DFT results

Crystal	System	Theory	Remark	Result
SnSSe-on-SnSe$_2$ bilayer with the SnSSe layer ordered Se-Sn-S upward, in the intermediate stacking midway between AbC AbC and AbC BcA	sites labeled bottom to top, uppercase for anions and lowercase for cations, strained to the same lattice parameter	DFT-LDA	not checked against measurements	energy relative to AbC AbC stacking 38.89 meV per unit cell; interlayer spacing between the facing atomic planes 3.019 Å; electrostatic potential step (vacuum above minus below) -292.3 mV
a parallel bilayer of MgCl2 on PtS2 in AbC BcA stacking	sites lettered from the bottom, anions in capitals, strained to a common lattice	DFT-LDA	not checked against measurements	energy relative to AbC AbC stacking 0.42 meV per unit cell; interlayer spacing between the facing atomic planes 2.980 Å; electrostatic potential step (vacuum above minus below) 158.8 mV; interlayer shear mode of rigid layers 18.9 cm-1; interlayer breathing mode of rigid layers 37.4 cm-1
parallel bilayer of CdI2-type ZnCl2 on HfS2 with its upper layer shifted 1/6 of the cell's long diagonal from AbC CaB stacking	strain-matched to a common lattice, stacking letters run upward with anion sites capitalized, AbC AbC falls at 1/3	r2SCAN+rVV10	not checked against measurements	energy relative to AbC AbC stacking 37.11 meV per unit cell; interlayer spacing between the facing atomic planes 3.403 Å; electrostatic potential step (vacuum above minus below) 85.5 mV
parallel bilayer of MgI2 with its upper layer shifted 5/12 of the cell's long diagonal from AbC CaB stacking	bottom-up stacking notation with anions in capitals, the AbC AbC registry lies at 1/3	r2SCAN+rVV10	not checked against measurements	energy relative to AbC AbC stacking 8.05 meV per unit cell; interlayer spacing between the facing atomic planes 3.661 Å
PtSSe-over-PtSe$_2$ heterostructure (Se-Pt-S upward) with a top-layer displacement of 1/6 along the long cell diagonal relative to AbC CaB stacking	strain-matched to a common lattice, stacking letters run upward with anion sites capitalized, AbC AbC falls at 1/3	r2SCAN+rVV10	not checked against measurements	energy relative to AbC AbC stacking 59.46 meV per unit cell; interlayer spacing between the facing atomic planes 3.527 Å; electrostatic potential step (vacuum above minus below) -715.4 mV
a bilayer of ZrSSe (S-Zr-Se from the bottom) on SnSe2 in AbC BcA stacking	sites lettered from the bottom, anions in capitals, strained to a common lattice	r2SCAN+rVV10	not checked against measurements	energy relative to AbC AbC stacking 14.15 meV per unit cell; interlayer spacing between the facing atomic planes 3.171 Å; electrostatic potential step (vacuum above minus below) -54.7 mV; interlayer shear mode of rigid layers 12.0 cm-1; interlayer breathing mode of rigid layers 29.2 cm-1; electron transfer from the lower layer to the upper -0.82 ×10¹² cm⁻²
bilayer of PtSSe (Se-Pt-S from the bottom) on PtSSe (S-Pt-Se from the bottom) with its upper layer shifted 7/12 of the cell's long diagonal from AbC CaB stacking	bottom-up stacking notation with anions in capitals, the AbC AbC registry lies at 1/3	r2SCAN+rVV10	not checked against measurements	energy relative to AbC AbC stacking 9.00 meV per unit cell; interlayer spacing between the facing atomic planes 3.258 Å
parallel bilayer MgCl$_2$/ZrS$_2$ with MgCl$_2$ uppermost, stacking halfway between AbC AbC and AbC BcA (sites lettered from the bottom, anions in capitals)	sites labeled bottom to top, uppercase for anions and lowercase for cations, strained to the same lattice parameter	HSE06-D3(BJ) on r2SCAN+rVV10 geometries	not checked against measurements; sensitive to the layer spacing, which this method didn't relax	energy relative to AbC AbC stacking 20.06 meV per unit cell
parallel heterobilayer of MgBr$_2$ on HfSe$_2$ in the AbC CaB stacking	sites labeled bottom to top, uppercase for anions and lowercase for cations, strained to the same lattice parameter	rev-vdW-DF2	not checked against measurements; sensitive to the choice of valence shells	energy relative to AbC AbC stacking 62.88 meV per unit cell; interlayer spacing between the facing atomic planes 3.753 Å
bilayer of BiTeI (I-Bi-Te from the bottom) on BiTeI (Te-Bi-I from the bottom) midway between AbC AbC and AbC BcA stacking	atomic planes listed from the bottom, A/B/C for anions and a/b/c for cations	r2SCAN+rVV10	not checked against measurements	energy relative to AbC AbC stacking 17.91 meV per unit cell; interlayer spacing between the facing atomic planes 3.496 Å
ZrSSe-on-SnS$_2$ bilayer with the ZrSSe layer ordered S-Zr-Se upward, in the intermediate stacking midway between AbC AbC and AbC BcA	sites labeled bottom to top, uppercase for anions and lowercase for cations, strained to the same lattice parameter	HSE06-D3(BJ) on r2SCAN+rVV10 geometries	not checked against measurements; sensitive to the layer spacing, which this method didn't relax	energy relative to AbC AbC stacking 32.97 meV per unit cell
parallel bilayer of CdI2-type PbCl2 with its upper layer shifted 5/6 of the cell's long diagonal from AbC CaB stacking	bottom-up stacking notation with anions in capitals, the AbC AbC registry lies at 1/3	r2SCAN+rVV10	not checked against measurements	energy relative to AbC AbC stacking 52.25 meV per unit cell; interlayer spacing between the facing atomic planes 3.331 Å